- SrLaBiTe (P4/mmm): r²SCAN+rVV10 volume per atom 37 Å3/atom
- Sn₉PbO₂₀ (No. 65): r²SCAN+rVV10 volume per atom 12 Å3/atom
- TiMgAc₂O₆ (No. 148): r²SCAN volume per atom 13 Å3/atom
- NaAcTeSe (R3m): r²SCAN+rVV10 volume per atom 33 Å3/atom